Computed values

Task: estimate the r²SCAN result for the Mn-F complex (substitutional Mn and off-center substitutional F on two Co sites) in Co (Fm-3m, cubic) (108-site supercell, 2.94 Å apart, on lattice sites 2.48 Å apart, sharing no host neighbours, F beside 4 Co).
Answer: atomic magnetic moment of manganese 3.57 Bohr magnetons and atomic magnetic moment of fluorine 0.09 Bohr magnetons